Computed values

crystal & space group & system & theory & remark & result \\
\hline
Au & Fm-3m & Fe migration by the vacancy mechanism, on Au's site, paired with a vacancy of Au & optB86b-vdW on r2SCAN geometries & the same calculation in r2SCAN missed its lab check on differences between solutes & intrinsic diffusion activation energy (equilibrium vacancies) 1.44 eV; activation energy for diffusion with a frozen-in vacancy concentration 0.83 eV \\
Mo$_3$Si & No. 223 & vacancy-mediated migration of Fe, Mo-site species + V_Mo pair, chemical-potential range cut off by elemental precipitation or spontaneous vacancies, stability against other compounds not imposed & optB86b-vdW on r2SCAN geometries & the same calculation in r2SCAN missed its lab check; an upper bound; diffusion in real samples may be far faster & diffusion activation energy at the equilibrium vacancy concentration under Mo-rich conditions 4.16 eV; diffusion activation energy at the equilibrium vacancy concentration under Si-rich conditions 3.75 eV \\